Calculated properties

1. CuAl(001) in Pmmn, 10.3 Å thick layer: DFT (PBE) surface energy 1.3 J m-2
2. Mo₅W₂(0001) in R3̄m, 19.0 Å thick layer: PET-MAD-S 1.6 (machine-learned potential) surface energy 3.3 J m-2
3. CaF2-type CoSi₂(110), 7.5 Å thick layer: DFT-LDA (remark: doubtful: it includes the strain energy of another functional's geometry) surface energy 2.1 J m-2
4. SnCuCo(112̄0) in P6₃/mmc, 8.5 Å thick layer: DFT (PBEsol) surface energy 1.1 J m-2
5. rutile SnO2 in P42/mnm, (100) surface, 12.1 Å film: rigid-ion Morse (force field) surface energy 2.2 J m-2
6. Al₅Ag(100) in C2/m, 14.0 Å thick layer: optB86b-vdW (remark: doubtful: it includes the strain energy of another functional's geometry) surface energy 1.0 J m-2
7. AlIn₂P₂As(010) in Cm, 10.3 Å thick layer: SCAN (remark: doubtful: it includes the strain energy of another functional's geometry) surface energy 0.7 J m-2
8. TiO₂(101̄1) in P3₁21, 7.8 Å thick layer: Buckingham (force field) surface energy 0.4 J m-2; vs experiment: TiO2 (rutile, P42/mnm): mean surface energy = 2.2 J/m² (anhydrous surface)
9. wurtzite ZnO(101̄0) in P6₃mc, 8.5 Å thick layer: DFT (PBE) surface energy 0.8 J m-2
10. InZnScO₄(112̄0) in R3m, 5.2 Å thick layer: MACE-MPA-0 (machine-learned potential) surface energy 1.0 J m-2
11. Ni₃Fe₂Mn(001) in P2/m, 18.2 Å thick layer: DFT (PBEsol) surface energy 2.5 J m-2
12. Hf2TaNbC4 in C2/m, (010) surface, 6.4 Å film: AM05 (remark: doubtful: it includes the strain energy of another functional's geometry) surface energy 3.7 J m-2